Computed values

[PBEsol] Gd2Pd4SiGe3 (Amm2): energy of mixing from GdPd2Si2 and GdPd2Ge2 in the I4/mmm structure = -1.428 meV/atom, Poisson's ratio (Hill average) = 0.344, longitudinal speed of sound in a polycrystal = 4.478 km/s, transverse speed of sound in a polycrystal = 2.186 km/s, elastic Debye temperature = 280.6 K